At the PBEsol level, Ba₄NaOSb₃ (space group I4/mcm, no. 140) shows a volume per atom of 34.2 Å^3/atom.

According to PBE, AlIn₃N₈Sc₂Y₂ (space group P2, no. 3) has a volume per atom of 12.6 Å^3/atom.

At the PBEsol level, O₈Si₃Ti (space group Fmm2, no. 42) shows a volume per atom of 19.4 Å^3/atom.

According to PET-OMat-S (machine-learned potential), SnSi9C2 (space group Cm) (-1% uniaxial strain along [010]) has a volume per atom of 17.4 Å^3/atom.